Calculations on OH adsorbed on hydroxylated bixbyite In2O3(111), with 3.4 bridging OH per nm² (molecularly adsorbed at 0.56 per nm²) with r2SCAN+rVV10 (remark: a bond of the surface opens) yield a shortest O(adsorbate)-In(surface) bond length of 2.21 angstrom, a shortest H-bond donated by the adsorbate (O–H···O, H···acceptor distance) of 2.07 angstrom and a largest O-H bond length change, adsorbed minus free molecule of -0.007 angstrom.